{"compound": "TiV3Mo8", "space_group": "#115", "method": "PET-OMat-S (machine-learned potential)", "single-crystal elastic constant C44 [GPa]": 58.29, "Poisson's ratio (Voigt–Reuss–Hill average)": 0.384, "polycrystalline P-wave velocity [km s⁻¹]": 5.633, "polycrystalline transverse sound velocity [km s⁻¹]": 2.441, "Debye temperature from elastic constants [K]": 322.9}
{"compound": "ThCuSbO", "space_group": "#129", "method": "MACE-MPA-0 (machine-learned potential)", "single-crystal elastic constant C44 [GPa]": 16.47, "Poisson's ratio (Voigt–Reuss–Hill average)": 0.373, "polycrystalline P-wave velocity [km s⁻¹]": 3.886, "polycrystalline transverse sound velocity [km s⁻¹]": 1.747, "Debye temperature from elastic constants [K]": 219.2}
{"compound": "Pt5AlGe", "space_group": "#123", "method": "PET-OMAD-S (machine-learned potential)", "single-crystal elastic constant C44 [GPa]": 89.55, "Poisson's ratio (Voigt–Reuss–Hill average)": 0.340, "polycrystalline P-wave velocity [km s⁻¹]": 4.362, "polycrystalline transverse sound velocity [km s⁻¹]": 2.150, "Debye temperature from elastic constants [K]": 289.4}
{"compound": "TaMoCo5Ni", "space_group": "#123", "method": "PET-OMat-S (machine-learned potential)", "single-crystal elastic constant C44 [GPa]": 151.2, "Poisson's ratio (Voigt–Reuss–Hill average)": 0.275, "polycrystalline P-wave velocity [km s⁻¹]": 5.912, "polycrystalline transverse sound velocity [km s⁻¹]": 3.295, "Debye temperature from elastic constants [K]": 479.9}